Calculated properties

Calculations on the (001) face of MnTh4O4Se5 (C2/m) with r²SCAN yield a r2SCAN E_ads(H2, molecular) of -0.22 eV.
Calculations on the neutral Cu vacancy (V_Cu) in Cu2ZnTiSe4 (Pmn21) with r²SCAN yield a change in net spin moment caused by a single vacancy of 0.00 μ_B.
Calculations on Nb2Se2S (P21/m) with r²SCAN+D4 yield a ρ_calc of 6.46 g/cc, an E_hull (compound itself excluded from the hull) of 88 meV/atom and a density of states at the Fermi level of 0.43 per eV per atom.
Calculations on SnGeC2 (I-42d) (no spin) with r²SCAN+rVV10 yield an E_f of 0.56 eV/atom.
With HSE, we obtain for La8Ge3Te4S (R-3m) a calculated energy gap of 0.00 eV.
Calculations on Tl2CdSnTe4 (I-42m) with the study of doping limits (r²SCAN+rVV10, against HSE06's band edges) yield an n-type doping limit (E_CBM − EF) of 0.047 eV.
Calculations on MnGa2O4 (Fd-3m) with r²SCAN+U yield a ρ_calc of 5.68 g/cc and an E_hull (compound itself excluded from the hull) of -48 meV/atom.
With HSE, we obtain for Ag3InI6 (P21) a calculated direct band gap of 2.44 eV and a calculated band gap with SOC of 2.23 eV.